non-crystalline In–Ga–Zn oxide with [In]:[Ga]:[Zn] = 1:4:1, O atom (bonded to 1 In and 2 Ga; 3.09 Å from the defect) at an O vacancy (charge +2; the missing O was bonded to 1 In and 2 Ga; nearest metals Ga at 2.6 Å, In at 2.7 Å, Ga at 3.1 Å, Ga at 3.3 Å and Zn at 3.4 Å); r²SCAN (remark: not checked against measurements; a learned potential made the glass; includes a lasting rearrangement of the glass; without the cell's charged background, about 0.2 eV higher per unit of positive charge; with the core hole its sign may differ); initial-state O 1s binding-energy shift (relative to its element's mean in the defect-free film): 0.53 eV; initial-state O 1s binding-energy shift (relative to the same atom without the defect): 0.30 eV